crystal, space group, theory, remark, mean Fermi velocity [10⁵ m/s]
orthorhombic ScInAuAl, Pmmm, LDA, doubtful, 6.592